First-principles data

## Rh₈Mg₃La (R3m)
r²SCAN results
R(450 nm): 61 %
R(550 nm): 67 %
R(633 nm): 70 %
R(650 nm): 71 %